| Formula | Symmetry | Method | Average volume per atom [Å³ per atom] |
|---|---|---|---|
| RbCrO₂ (rubidium chromium oxide) | R-3m | r2SCAN+rVV10 | 12.8 |